{"formula": "Na2MgMn3O8", "sg": "R-3m, no. 166", "xc": "PBE", "enthalpy of formation [eV/atom]": -1.87}
{"formula": "rutile MgF2", "xc": "LDA", "remark": "doubtful: it includes the strain energy of another functional's geometry", "enthalpy of formation [eV/atom]": -3.83, "experimental value": "formation enthalpy -263.8 kcal/mol (298 K)"}
{"formula": "K3BiO3", "sg": "P213, no. 198", "xc": "PBE+D3(BJ)", "remark": "doubtful: it includes the strain energy of another functional's geometry", "enthalpy of formation [eV/atom]": -1.43}
{"formula": "SnGe4Si", "sg": "Imm2, no. 44", "xc": "AM05", "remark": "doubtful: it includes the strain energy of another functional's geometry", "enthalpy of formation [eV/atom]": 0.06}